Formula & Space group & Functional & Result \\
\hline
orthorhombic NaMg₂TiF₈ & Cmmm & r2SCAN+U & electron DOS mass mde 12 mₑ; NC (300 K) 9.9e+20 per cm³; energy offset of the next same-spin conduction band 0.00 eV; energy separation to the opposite-spin conduction band minimum 0.68 eV; effective mass of a hole (m*h) 26 mₑ; hole DOS effective mass 11 mₑ \\
monoclinic BaMnS₃ & C2/c & r2SCAN & electron DOS mass mde 1.6 mₑ; NC (300 K) 4.8e+19 per cm³; energy offset of the next same-spin conduction band 0.06 eV; effective mass of a hole (m*h) 1.2 mₑ; hole DOS effective mass 1.7 mₑ; VB effective density of states at 300 K 5.7e+19 per cm³ \\
Bi2SiO5 & Pnma & r2SCAN & electron DOS mass mde 1.2 mₑ; NC (300 K) 3.3e+19 per cm³; ΔE to next CB 0.06 eV; effective mass of a hole (m*h) 1.5 mₑ; hole DOS effective mass 5.2 mₑ; VB effective density of states at 300 K 3e+20 per cm³ \\
triclinic C₂₈H₁₄Cl₂N₄ & P-1 & r2SCAN+rVV10 & electron DOS mass mde 3.0 mₑ; NC (300 K) 1.3e+20 per cm³; ΔE to next CB 1.39 eV; effective mass of a hole (m*h) 0.72 mₑ; hole DOS effective mass 2.0 mₑ; VB effective density of states at 300 K 7e+19 per cm³ \\
Ba2NBr & R3m & r2SCAN+rVV10 & electron DOS mass mde 1.6 mₑ; NC (300 K) 5.1e+19 per cm³; ΔE to next CB 1.77 eV; effective mass of a hole (m*h) 5.9 mₑ; hole DOS effective mass 19 mₑ; VB effective density of states at 300 K 2.1e+21 per cm³ \\
C9H12O5 & P21 & r2SCAN+rVV10 & electron DOS mass mde 3.9 mₑ; NC (300 K) 1.9e+20 per cm³; ΔE to next CB 0.15 eV; effective mass of a hole (m*h) 7.5 mₑ; hole DOS effective mass 14 mₑ; VB effective density of states at 300 K 1.3e+21 per cm³ \\
monoclinic K₂NaInBr₆ & P2₁/c & r2SCAN+rVV10 & electron DOS mass mde 0.64 mₑ; NC (300 K) 1.3e+19 per cm³; ΔE to next CB 0.48 eV; effective mass of a hole (m*h) 8.0 mₑ; hole DOS effective mass 18 mₑ; VB effective density of states at 300 K 1.9e+21 per cm³ \\
orthorhombic LiSc(BH₄)₄ & Ccc2 & r2SCAN & electron DOS mass mde 13 mₑ; NC (300 K) 1.2e+21 per cm³; ΔE to next CB 0.00 eV; effective mass of a hole (m*h) 3.6 mₑ; hole DOS effective mass 5.8 mₑ; VB effective density of states at 300 K 3.5e+20 per cm³ \\
rhombohedral La₂TeF₄ & R-3m & r2SCAN & electron DOS mass mde 9.4 mₑ; NC (300 K) 7.3e+20 per cm³; ΔE to next CB 0.10 eV; effective mass of a hole (m*h) 0.97 mₑ; hole DOS effective mass 3.3 mₑ; VB effective density of states at 300 K 1.5e+20 per cm³ \\
rhombohedral NaTlAg₂Cl₆ & R3 & r2SCAN+rVV10 & electron DOS mass mde 0.60 mₑ; NC (300 K) 1.2e+19 per cm³; ΔE to next CB 2.75 eV; effective mass of a hole (m*h) 2.8 mₑ; hole DOS effective mass 7.5 mₑ; VB effective density of states at 300 K 5.2e+20 per cm³ \\
antifluorite Ca₂Ge & - & r2SCAN & electron DOS mass mde 0.96 mₑ; NC (300 K) 2.4e+19 per cm³; ΔE to next CB 1.40 eV; effective mass of a hole (m*h) 2.1 mₑ; hole DOS effective mass 20 mₑ; VB effective density of states at 300 K 2.2e+21 per cm³ \\
LiSrMoF6 & P312 & r2SCAN+U & electron DOS mass mde 0.37 mₑ; NC (300 K) 5.7e+18 per cm³; energy offset of the next same-spin conduction band 0.62 eV; energy separation to the opposite-spin conduction band minimum 0.19 eV; effective mass of a hole (m*h) 38 mₑ; hole DOS effective mass 21 mₑ \\
Tl2Sc2PaSe6 & C2/m & r2SCAN+rVV10 & electron DOS mass mde 4.6 mₑ; NC (300 K) 2.5e+20 per cm³; energy offset of the next same-spin conduction band 0.01 eV; hole DOS effective mass 15 mₑ; VB effective density of states at 300 K 1.5e+21 per cm³; E(VB) − E(VB−1) in the spin channel of the valence-band maximum 1.08 eV \\
Cs2TlGa3F12 & R-3m & r2SCAN & electron DOS mass mde 2.1 mₑ; NC (300 K) 7.6e+19 per cm³; ΔE to next CB 1.10 eV; effective mass of a hole (m*h) 11 mₑ; hole DOS effective mass 18 mₑ; VB effective density of states at 300 K 2e+21 per cm³ \\
PbBiF5 & P1 & r2SCAN & electron DOS mass mde 1.8 mₑ; NC (300 K) 5.8e+19 per cm³; ΔE to next CB 0.34 eV; effective mass of a hole (m*h) 4.4 mₑ; hole DOS effective mass 7.2 mₑ; VB effective density of states at 300 K 4.8e+20 per cm³ \\
monoclinic Rb₂Hg₃Cl₈ & C2/m & r2SCAN+rVV10 & electron DOS mass mde 0.66 mₑ; NC (300 K) 1.4e+19 per cm³; ΔE to next CB 0.70 eV; effective mass of a hole (m*h) 3.5 mₑ; hole DOS effective mass 7.2 mₑ; VB effective density of states at 300 K 4.9e+20 per cm³ \\
cubic Sr₂NiTeO₆ & Fm-3m & r2SCAN+U & electron DOS mass mde 0.33 mₑ; NC (300 K) 4.7e+18 per cm³; energy offset of the next same-spin conduction band 0.80 eV; effective mass of a hole (m*h) 1.1 mₑ; hole DOS effective mass 2.4 mₑ; VB effective density of states at 300 K 9.5e+19 per cm³ \\
Ca2VN3 & Cmce & r2SCAN & electron DOS mass mde 1.2 mₑ; NC (300 K) 3.4e+19 per cm³; ΔE to next CB 0.20 eV; effective mass of a hole (m*h) 0.72 mₑ; hole DOS effective mass 1.7 mₑ; VB effective density of states at 300 K 5.6e+19 per cm³ \\
Th3AmO8 & R-3m & r2SCAN & electron DOS mass mde 13 mₑ; NC (300 K) 1.2e+21 per cm³; energy offset of the next same-spin conduction band 0.69 eV; effective mass of a hole (m*h) 3.7 mₑ; hole DOS effective mass 5.0 mₑ; VB effective density of states at 300 K 2.8e+20 per cm³ \\
trigonal SrTmNpO₆ & P-31c & r2SCAN & electron DOS mass mde 32 mₑ; NC (300 K) 4.6e+21 per cm³; ΔE to next CB 0.00 eV; effective mass of a hole (m*h) 4.9 mₑ; hole DOS effective mass 7.6 mₑ; VB effective density of states at 300 K 5.3e+20 per cm³ \\
monoclinic Li₃YSc₂Se₆ & C2/m & r2SCAN & electron DOS mass mde 1.3 mₑ; NC (300 K) 3.8e+19 per cm³; ΔE to next CB 0.29 eV; effective mass of a hole (m*h) 0.79 mₑ; hole DOS effective mass 2.2 mₑ; VB effective density of states at 300 K 8.1e+19 per cm³ \\
cubic K₂ZnCoF₆ & Fm-3m & r2SCAN+U & electron DOS mass mde 34 mₑ; NC (300 K) 4.9e+21 per cm³; energy offset of the next same-spin conduction band 0.41 eV; effective mass of a hole (m*h) 28 mₑ; hole DOS effective mass 15 mₑ; VB effective density of states at 300 K 1.5e+21 per cm³ \\
orthorhombic SrTeO₃ & Pnma & r2SCAN & electron DOS mass mde 5.8 mₑ; NC (300 K) 3.5e+20 per cm³; ΔE to next CB 0.00 eV; effective mass of a hole (m*h) 1.5 mₑ; hole DOS effective mass 1.7 mₑ; VB effective density of states at 300 K 5.6e+19 per cm³ \\
tetragonal Ca₂ZrF₈ & I-42m & r2SCAN & electron DOS mass mde 7.8 mₑ; NC (300 K) 5.5e+20 per cm³; ΔE to next CB 0.74 eV; effective mass of a hole (m*h) 16 mₑ; hole DOS effective mass 14 mₑ; VB effective density of states at 300 K 1.3e+21 per cm³ \\
calcite-type MnCO₃ & - & r2SCAN+U & electron DOS mass mde 1.8 mₑ; NC (300 K) 5.9e+19 per cm³; energy offset of the next same-spin conduction band 0.21 eV; effective mass of a hole (m*h) 3.8 mₑ; hole DOS effective mass 8.3 mₑ; VB effective density of states at 300 K 6e+20 per cm³ \\
monoclinic KCa₂AcSe₄ & P2/m & r2SCAN+rVV10 & electron DOS mass mde 0.69 mₑ; NC (300 K) 1.4e+19 per cm³; ΔE to next CB 1.61 eV; effective mass of a hole (m*h) 0.91 mₑ; hole DOS effective mass 0.98 mₑ; VB effective density of states at 300 K 2.4e+19 per cm³ \\
monoclinic K₃ScSb₂S₆ & C2/m & r2SCAN+rVV10 & electron DOS mass mde 1.3 mₑ; NC (300 K) 3.5e+19 per cm³; ΔE to next CB 0.70 eV; effective mass of a hole (m*h) 0.76 mₑ; hole DOS effective mass 5.5 mₑ; VB effective density of states at 300 K 3.3e+20 per cm³ \\
orthorhombic TlWSbO₆ & Ima2 & r2SCAN & electron DOS mass mde 2.2 mₑ; NC (300 K) 8.3e+19 per cm³; ΔE to next CB 0.44 eV; effective mass of a hole (m*h) 3.1 mₑ; hole DOS effective mass 5.2 mₑ; VB effective density of states at 300 K 3e+20 per cm³ \\
CsBi & P21/c & r2SCAN+rVV10 & electron DOS mass mde 0.77 mₑ; NC (300 K) 1.7e+19 per cm³; ΔE to next CB 0.04 eV; effective mass of a hole (m*h) 0.76 mₑ; hole DOS effective mass 1.2 mₑ; VB effective density of states at 300 K 3.2e+19 per cm³ \\
rhombohedral BaNi₄O₈ & R-3m & r2SCAN+U & electron DOS mass mde 8.6 mₑ; NC (300 K) 6.3e+20 per cm³; energy offset of the next same-spin conduction band 0.00 eV; effective mass of a hole (m*h) 4.0 mₑ; hole DOS effective mass 5.9 mₑ; VB effective density of states at 300 K 3.6e+20 per cm³ \\
Cs2Li2SrBr6 & C2/m & r2SCAN+rVV10 & electron DOS mass mde 0.39 mₑ; NC (300 K) 6e+18 per cm³; ΔE to next CB 0.82 eV; effective mass of a hole (m*h) 2.6 mₑ; hole DOS effective mass 4.8 mₑ; VB effective density of states at 300 K 2.6e+20 per cm³ \\
orthorhombic RbLiPm₂Se₄ & Cmcm & r2SCAN+rVV10 & electron DOS mass mde 0.68 mₑ; NC (300 K) 1.4e+19 per cm³; ΔE to next CB 0.00 eV; effective mass of a hole (m*h) 1.1 mₑ; hole DOS effective mass 2.1 mₑ; VB effective density of states at 300 K 7.5e+19 per cm³ \\